Cd2Cu4MnTi6 in I4/mmm
functional: r2SCAN
rigidity modulus: 61 GPa
Young's modulus E: 158 GPa